Within r2SCAN meta-GGA, Y3InN (Pm-3m) (+0.75% biaxial strain in the (001) plane) is found to have a volumetric mass density of 5.835 g/cm3, a mean nearest-neighbour distance of 2.609 Å, a minimum first-shell distance around Y of 2.396 Å, a longest center-to-vertex distance in the Y coordination polyhedron of 2.423 Å and a perpendicular strain ε$_{⊥}$ along the (001) normal of -0.358 %. Within r2SCAN meta-GGA, BiZnCsBr$_{6}$ (P312) is found to have a volumetric mass density of 4.088 g/cm3, a mean nearest-neighbour distance of 2.776 Å, a lattice parameter a of 7.124 Å, a c-axis lattice parameter of 8.195 Å and a Zn-site bond length averaged over the 6 nearest neighbours of 2.638 Å. Within r2SCAN meta-GGA, Mo$_{2}$Hf$_{2}$C$_{3}$N (Pmmm) is found to have a volumetric mass density of 10.87 g/cm3, a mean nearest-neighbour distance of 2.173 Å, a lattice parameter a of 3.308 Å, a cell length b of 4.394 Å, a c-axis lattice parameter of 6.297 Å and a Mo-site bond length averaged over the 6 nearest neighbours of 2.264 Å. BiLiS (P2$_{1}$/m) was studied in r²SCAN+rVV10, where its volumetric mass density equals 5.644 g/cm3, its mean nearest-neighbour distance equals 2.503 Å, its lattice parameter a equals 4.576 Å, its cell length b equals 4.528 Å, its c-axis lattice parameter equals 7.042 Å and its lattice parameter β (conventional cell) equals 90.63 degrees.